Computed values

We ran r²SCAN+rVV10 with HSE06 band edges on a vertical SiH/antimony telluride heterostructure of monolayers (remark: this method failed a lab check: barrier for holes) and found that its valence band lineup (bottom layer measured from the top layer) is 0.387 eV.
We ran r²SCAN+rVV10 with HSE06 band edges on a vertical HfSSe/tungsten diselenide heterostructure of monolayers (remark: this method failed a lab check: barrier for holes) and found that its valence band lineup (bottom layer measured from the top layer) is 0.929 eV.
We ran r²SCAN+rVV10 with HSE06 band edges on a vertical magnesium bromide/WSTe heterostructure of monolayers (remark: this method failed a lab check: barrier for holes) and found that its valence band lineup (bottom layer measured from the top layer) is 3.48 eV.
When a vertical mercuric iodide/In2Se3-tet heterostructure of monolayers is calculated with r²SCAN+rVV10 with HSE06 band edges (remark: this method failed a lab check: barrier for holes), the valence band lineup (bottom layer measured from the top layer) is 0.952 eV.